Computed values

compound	symmetry	system	theory	result
Si₅C₃Ge₂	R3m, no. 160	-	PBEsol	density of states within about 0.2 eV of the Fermi level 0.235 states/eV per atom
ScInN₂	P3m1, no. 156	-1% axial strain in the [11̄00] direction	MACE-MPA-0+D3(BJ) (machine-learned potential)	energy relative to the unstrained cell 0.566 meV/atom; uniaxial stress, positive in tension -1.213 GPa